Computed values

crystal & system & method & remark & result \\
\hline
free-standing HfO$_{2}$(111) (rhombohedral R3 parent phase, thickness of 5 cation layers) & indexed on a 5.1 × 5.1 × 5.1 Å cell, with 2 × (O replaced by NH) on each face per 44 Å² cell, faces named by its polarization as cut & r²SCAN+rVV10 & not checked against measurements; the film left that phase as it relaxed, and what it became depends on the search & mean bond length in cation layer 1 (counted from the polarization's positive face) 2.180 Å; mean bond length in cation layer 2 (counted from the polarization's positive face) 2.151 Å; mean bond length in cation layer 3 (counted from the polarization's positive face) 2.151 Å; mean bond length in cation layer 4 (counted from the polarization's positive face) 2.151 Å; mean bond length in cation layer 5 (counted from the polarization's positive face) 2.180 Å \\
freestanding (001)-oriented antipolar Pbca Hf$_{0.5}$Zr$_{0.5}$O$_{2}$ thin film with a thickness of 6 cation layers & indexed with a = 10.0 Å, b = 5.2 Å, c = 5.1 Å, alternating Hf/Zr layers, coverage of 2 HF per 53 Å² surface cell on each side & r²SCAN+rVV10 & not checked against measurements & mean bond length in cation layer 1 (counted from the surface, mean of both faces) 2.076 Å; mean bond length in cation layer 2 (counted from the surface, mean of both faces) 2.141 Å; mean bond length in cation layer 3 (counted from the surface, mean of both faces) 2.141 Å \\
free-standing rs-AlN(110) (bulk space group Fm-3m, thickness of 10 cation layers) & 2×2 surface unit cell, area 46 Å², H$_{2}$O adsorbed on both sides, 2 on each & r²SCAN+rVV10 & not checked against measurements & mean bond length in cation layer 1 (counted from the surface, mean of both faces) 1.973 Å; mean bond length in cation layer 2 (counted from the surface, mean of both faces) 1.982 Å; mean bond length in cation layer 3 (counted from the surface, mean of both faces) 2.017 Å; mean bond length in cation layer 4 (counted from the surface, mean of both faces) 2.013 Å; mean bond length in cation layer 5 (counted from the surface, mean of both faces) 2.015 Å \\